Compound	Symmetry	Functional	ΔHf [eV/atom]
Pb2Mo	I4/mcm, #140	mBEEF	0.34